First-principles data

Na2Ru3O8 (C2/m); r2SCAN shifted to the HSE06 gap; principal refractive index at 589 nm (axis inclined 8° to c): 2.32; index of refraction at 589 nm approximately perpendicular to the bc-plane: 2.44; index of refraction for b-polarized light (589 nm): 3.76
K2Ca2Si2O7 (#162); r2SCAN shifted to the HSE06 gap; threshold energy for direct absorption of 1 per micrometer: 7.13 eV; calculated energy difference ΔE (absorption onset minus band gap): 0.52 eV; threshold energy for direct absorption of 10 per micrometer: 7.75 eV; direct optical absorption coefficient α at λ = 589 nm: 0.00 per μm; photovoltaic efficiency limit of a 0.5 μm film from direct optical transitions: 0.0 %
CsK3As2O5 (#8); r2SCAN shifted to the HSE06 gap; threshold energy for direct absorption of 1 per micrometer: 4.40 eV; calculated energy difference ΔE (absorption onset minus band gap): 0.07 eV; threshold energy for direct absorption of 10 per micrometer: 4.68 eV; direct optical absorption coefficient α at λ = 589 nm: 0.00 per μm; photovoltaic efficiency limit of a 0.5 μm film from direct optical transitions: 0.0 %
monoclinic Mg4Zn7; r2SCAN; resistivity–mean free path product along the worst axis: 32.6 ×10⁻¹⁶ Ω m²